First-principles data

* single adatom of Co on Cu(100) with one quarter of its top-layer sites taken by Cr: DFT (PBEsol) (remark: the added element's arrangement is assumed) nearest-neighbor Cr distance at the lowest-energy site 2.21 Å, height above the topmost atom of the clean surface at the most stable adsorption site 1.28 Å, Bader charge in the ground-state adsorption site -0.10 e, Hirshfeld spin moment (absolute value) of the adsorbed atom at its global-minimum adsorption site 1.44 μ_B